First-principles data

| Compound | Case | Method | Remark | Reaction energy Er for occupying the vacant O site from ½F₂ (charge state going from 0 to +1, electron chemical potential at the CBM, negative if downhill) [eV] | Reaction energy Er for occupying the vacant O site from ½F₂ (charge state going from +2 to +1, electron chemical potential at the CBM, negative if downhill) [eV] |
|---|---|---|---|---|---|
| F_O in a-InGaZnO₄ | original O-site coordination: Ga, Zn and In at 1.89, 1.95 and 2.12 Å, respectively | r2SCAN | a learned potential made the glass; not checked against measurements; one site in one model | -5.25 | -4.90 |